{"compound": "beta-Ti₃Au", "space_group": "#223", "system": "Ag_Ti, substituted fraction x = 1/24", "method": "HSE06 hybrid DFT", "N(E) within ~0.4 eV of EF [states/eV per atom]": 0.625}
{"compound": "ordered In₀.₈Al₀.₂P₀.₂Sb₀.₈", "space_group": "#44", "method": "HISS", "calculated E_gap [eV]": 0.68}
{"compound": "stannite CCdTS", "method": "r2SCAN meta-GGA", "a-axis length [Å]": 5.582, "unit cell dimension c [Å]": 10.88, "experimental value": "a = 5.586, c = 10.83 Å (298 K)"}
{"compound": "CeCo₁₂B₆", "space_group": "#166", "system": "neutral B_Co (3-fold site), 38-atom cell, chemical potentials of the pure elements", "method": "r2SCAN meta-GGA", "remark": "doubtful: it includes the strain energy of another functional's geometry", "E_f [eV]": 1.09}